Calculated properties

At the r2SCAN level, ZrTi2Si3 (I4/mmm) shows a ρ of 4.375 g/cm3, a ⟨d_NN⟩ of 2.548 angstrom, a lattice parameter a of 3.744 angstrom, a lattice constant c of 29.37 angstrom and an avg. 1NN shell distance (Ti site) of 2.582 angstrom.